{"compound": "BaAs2B2O7", "space_group": "R32", "method": "DFT-r2SCAN", "volume per atom [Å3/atom]": 12.8}
{"compound": "SbGa2Al3As6", "space_group": "P3m1", "method": "DFT-r2SCAN", "volume per atom [Å3/atom]": 24.5}
{"compound": "Ca2BaI2Br4", "space_group": "C2", "method": "DFT-r2SCAN", "remark": "doubtful", "directional harmonic mean hole mass ⟨1/mh*⟩⁻¹ [m₀]": 3.262}
{"compound": "BaSrZn", "space_group": "F-43m", "method": "PET-MAD-S 1.6 (machine-learned potential)", "Hill shear modulus [GPa]": 3.45, "VRH-averaged elastic modulus E [GPa]": 9.34, "C11 [GPa]": 28.47, "C12 [GPa]": 1.96, "C44 [GPa]": 0.72, "isotropic Poisson ratio (VRH)": 0.356}